Calculated properties

We ran r2SCAN on the (110) facet of VS (vanadium(II) sulfide) [Pnma, no. 62] (5.5 Å thick film) (remark: doubtful) and found that its surface energy is 0.72 J/m².